Simulation summary

compound, space group, case, method, In magnetic moment at the saddle point [Bohr magnetons], saddle-point relaxation volume [Å^3], minimum In-V distance at the transition state [Å], minimum In-Al distance at the transition state [Å]
V2AlC, P63/mmc, "In migration by the vacancy mechanism, on Al's site, paired with a vacancy of Al", r²SCAN, 0, 6.5, 2.71, 2.85